## Cd7Sb2 (R-3m)
r2SCAN+rVV10 results
magnetic moment: 0.0 Bohr magnetons per atom

## TlPb2S2F (I4/mmm)
rev-vdW-DF2 results
magnetic moment: 0.0 Bohr magnetons per atom

## Bi4CaNa2Pd (P4/nmm, No. 129)
r2SCAN+rVV10 results
E_f: -0.5 eV per atom

## Dy2O2(SO4) (C2/c)
r²SCAN results
remark: 4f moments left out
magnetic moment: 0.0 Bohr magnetons per atom

## BaThN2 (P63/mmc)
HSE06 results
calculated electronic band gap: 1.2 eV

## ClMoNbO5 (Pm, No. 6)
optB86b-vdW results
volume: 16 A^3/atom

## Ca2Ga2SiZn (P-6m2, No. 187)
anisotropic Eliashberg theory in PBEsol results
superconducting critical temperature T_c (anisotropic Migdal–Eliashberg): 0.0 K

## C2N2O5Zr2 (P-1, No. 2)
HSE06 results
calculated direct band gap: 4.87 eV